Simulation summary

formula, case, method, "distance from the Ba atom to its nearest neighbour, P (charge +1) [Å]", displacement of the Ba atom from the lattice site (charge +1) [Å], "distance from the Ba atom to its nearest neighbour, P (charge 0) [Å]", displacement of the Ba atom from the lattice site (charge 0) [Å], "distance from the Ba atom to its nearest neighbour, P (charge -1) [Å]", displacement of the Ba atom from the lattice site (charge -1) [Å]
GaP, barium atom occupying a gallium lattice site, DFT-HSE06, 2.85, 1.14, 2.81, 1.02, 2.87, 0.96